Calculations on Rh(acac)3 adsorbed on Rh(211) precovered with 5.6 NH per nm² (1.78 nm² cell, acac: acetylacetonate) with rev-vdW-DF2 yield a longest C-C bond length within the adsorbate of 1.51 Å, a longest Rh-O bond length within the adsorbate of 2.02 Å and a longest C-O bond length within the adsorbate of 1.29 Å.
With PBEsol on HSE06 geometries, we obtain for Y on Hf's site next to Y on Hf's site in monoclinic HfO2 (P21/c) (charge -1, spin 1/2, about C1 symmetry, nucleus: Hf with 7 O at 2.05 to 2.21 Å, 2.09 Å from the atom with the most spin) (remark: a lower, rearranged state exists; the isotropic part lacks core polarization) an isotropic ¹⁷⁷Hf hyperfine coupling a of -15.7 MHz and an axial ¹⁷⁷Hf hyperfine coupling b (A∥ = a + 2b) of -0.41 MHz.
Calculations on a Si atom (bonded to 1 O at 1.61 Å, 1 Cl at 2.06 Å and 2 Ge at 2.36 Å; bonded to the added Cl; 0.4 Å into the Si0.75Ge0.25 from the Si0.75Ge0.25/SiO2 interface at the channel's lower face) at a Si dangling bond (backed by two Ge and one O) with added Cl (charge 0; 0.5 Å into the amorphous SiO2 from the Si0.75Ge0.25/SiO2 interface at the channel's lower face) in a stack of HfO2/SiO2 on Si0.75Ge0.25(001) strained to Si with HSE06 ΔSCF (remark: atoms' shifts narrowly missed their lab check; one small model of the interface; the alloy is an ordered stand-in; the frozen core made Si's shifts 12% too large in test molecules) yield a core-level Si 2p binding-energy shift (relative to the mean line inside the Si0.75Ge0.25 without the defect) of 1.76 eV.
With DFT (r2SCAN), we obtain for Cu substituting for Ga at an undissociated screw dislocation in cubic AsGa (F-43m, cubic) (Burgers vector 1/2⟨110⟩, line along ⟨110⟩, core structure: glide set, reconstructed with a double period, one defect per 16.0 Å of line) (remark: this method missed its lab check in Si) a binding energy to the dislocation (positive if they attract, Fermi level 0.14 eV above the valence band) of 0.98 eV and a binding energy to the dislocation (positive if they attract, Fermi level 0.79 eV above the valence band) of 0.42 eV.
Calculations on the reaction O-H* + ZnEt2 → O-ZnEt* + C2H6 (first ligand exchange) on GaN(0001), with OH on three in four of the top Ga atoms and H2O on the rest (1.05 nm² cell) with HSE06-D3(BJ)//r2SCAN+rVV10 (remark: r2SCAN+rVV10 missed its lab check on barriers; a higher saddle may lie on the way; other bonds change too; the polar slab has an unscreened field; the saddle covers only a later part of the step; the saddle covers only part of the step) yield a reverse barrier (from the adsorbed products) of 0.25 eV.
Calculations on Mg on Zn's site next to W on In's site in InGaZnO4 (P2/m) (Ga and Zn ordered in rows, charge +1, spin 1, on the In site with 6 O at a mean 2.19 Å, about C1 symmetry, nucleus: In with 6 O at 2.14 to 2.23 Å, 3.34 Å from the atom with the most spin) with DD-PBE0 on HSE06 geometries (remark: sensitive to the k-mesh) yield a quadrupole coupling eQVzz/h of ¹¹⁵In of 154 MHz and a net spin on the atom (in its Voronoi cell) of 0.017 electrons.
Calculations on diffusion of H_i along the (011) twin interface in TiSi2 (Strukturbericht C54) (taking a as the shortest and c as the longest cell axis) with DFT-PBEsol (remark: not checked against measurements) yield a segregation energy from the same defect in bulk TiSi2 (negative if bound) of -0.48 eV.
Calculations on an O vacancy near the interface of orthorhombic Hf0.5Zr0.5O2(100) on amorphous Al2O3 (interface 2, 5.8 Å deep in orthorhombic Hf0.5Zr0.5O2, 2 bonds to Hf and 1 to Zr) with hybrid DFT (HSE06) (remark: one site in one model; shallow levels aren't counted) yield a stable charge with the Fermi level at the VBM of orthorhombic Hf0.5Zr0.5O2 of 2 e and a stable charge with the Fermi level at the CBM of orthorhombic Hf0.5Zr0.5O2 of 0.00 e.
Calculations on H2O/Ru(0001) precovered with dmbd at a density of 1.3 nm⁻² (1.59 nm² cell, dmbd: 2,3-dimethylbutadiene) with optB88-vdW//rev-vdW-DF2 (remark: the same calculation in rev-vdW-DF2 missed its lab check on clean surfaces) yield an adsorption energy (negative if bound) of -0.58 eV.
Calculations on CdTe (F-43m) at a substitutional Li doping level of 9.0×10²⁰ cm⁻³ (Cd-site dopant fraction x = 6.25%) (neutral dopants in a periodic supercell, lattice constants fixed at the undoped r2SCAN+rVV10 values, without SOC) with HSE06 on r2SCAN geometries (remark: this method missed its lab check) yield a calculated change in the band gap on doping (between the host-like band edges) of 0.113 eV.
Calculations on one C guest atom on free-standing monolayer 1H-WSe2 with a top-and-bottom pair of V_Se (closest possible) with rev-vdW-DF2 on r2SCAN+rVV10 geometries (remark: barely checked against measurements) yield a binding energy (at its deepest site, against the free atom, positive if bound) of 8.17 eV.
With harmonic transition-state theory on r2SCAN+rVV10//rev-vdW-DF2, we obtain for the dissociation of adsorbed Zn(C2H5)2F into adsorbed Zn(C2H5)2 and F on W(110) (remark: the same calculation in rev-vdW-DF2 missed its lab check on barriers; an adsorbate has partly split; further bonds break past the saddle) a log10 of the forward rate constant in s⁻¹ (200 °C) of 12.0, a log10 of the forward rate constant in s⁻¹ (300 °C) of 12.2 and a log10 of the forward rate constant in s⁻¹ (400 °C) of 12.3.